DFT results

Crystal	Space group	Case	Method	Remark	Result
BaSi2O2N2	Pbcn	P on Si's site, in the growth that favours it most	r2SCAN with HSE06 band edges	-	formation energy E_f of the defect with charge +1 for a Fermi level at the top of the valence band -2.45 eV; formation energy E_f of the defect with charge 0 for a Fermi level at the top of the valence band 1.96 eV; formation energy E_f of the defect with charge -1 for a Fermi level at the top of the valence band 6.93 eV
CdGa4As4S	R3m	missing As atom, Wyck. 3a, frac. coords. 0 0 0.05, most defect-favoring growth limit	r2SCAN with HSE06 band edges	further charges may be stable	formation energy E_f of the defect with charge -3 for a Fermi level at the top of the valence band 6.52 eV
orthorhombic ZnSiN2	Pna21	N on Zn's site, in the growth that favours it most	r2SCAN with HSE06 band edges	-	formation energy E_f of the defect with charge +3 for a Fermi level at the top of the valence band 5.41 eV; formation energy E_f of the defect with charge +2 for a Fermi level at the top of the valence band 5.08 eV; formation energy E_f of the defect with charge +1 for a Fermi level at the top of the valence band 5.93 eV; formation energy E_f of the defect with charge 0 for a Fermi level at the top of the valence band 7.88 eV; formation energy E_f of the defect with charge -1 for a Fermi level at the top of the valence band 10.12 eV; formation energy E_f of the defect with charge -2 for a Fermi level at the top of the valence band 13.84 eV
Mg2GeO4	Pnma	Ge vacancy, in the growth that favours it most	r2SCAN with HSE06 band edges	further charges may be stable	formation energy E_f of the defect with charge +2 for a Fermi level at the top of the valence band 2.93 eV; formation energy E_f of the defect with charge +1 for a Fermi level at the top of the valence band 4.06 eV; formation energy E_f of the defect with charge 0 for a Fermi level at the top of the valence band 6.33 eV; formation energy E_f of the defect with charge -1 for a Fermi level at the top of the valence band 9.50 eV; formation energy E_f of the defect with charge -2 for a Fermi level at the top of the valence band 12.35 eV; formation energy E_f of the defect with charge -3 for a Fermi level at the top of the valence band 15.96 eV
InAl2As3	Cc	As vacancy, site 4a at 0.14 0.09 0.39, in the growth that favours it most	r2SCAN+rVV10 with HSE06 band edges	-	formation energy E_f of the defect with charge +3 for a Fermi level at the top of the valence band 1.91 eV; formation energy E_f of the defect with charge +2 for a Fermi level at the top of the valence band 2.01 eV; formation energy E_f of the defect with charge +1 for a Fermi level at the top of the valence band 1.73 eV; formation energy E_f of the defect with charge 0 for a Fermi level at the top of the valence band 2.69 eV; formation energy E_f of the defect with charge -1 for a Fermi level at the top of the valence band 3.68 eV; formation energy E_f of the defect with charge -2 for a Fermi level at the top of the valence band 5.62 eV
YP5	P21/m	O on P's site, site 4f at 0.29 0.53 0.4, in the growth that favours it most	r2SCAN with HSE06 band edges	-	formation energy E_f of the defect with charge +1 for a Fermi level at the top of the valence band 1.98 eV; formation energy E_f of the defect with charge 0 for a Fermi level at the top of the valence band 2.61 eV; formation energy E_f of the defect with charge -1 for a Fermi level at the top of the valence band 3.37 eV
LuBiO3	Pnma	F replacing O, position 8d, fractional coordinates 0.18, 0.56, 0.67, growth limit with the lowest E_form for this defect	r2SCAN with HSE06 band edges	further charges may be stable	formation energy E_f of the defect with charge +1 for a Fermi level at the top of the valence band -1.46 eV
orthorhombic As2O5	-	S replacing O, 4a site (0.21, 0.22, 0.25), in equilibrium with the host's decomposition products	r2SCAN with HSE06 band edges	-	formation energy E_f of the defect with charge +1 for a Fermi level at the top of the valence band 2.52 eV; formation energy E_f of the defect with charge 0 for a Fermi level at the top of the valence band 3.84 eV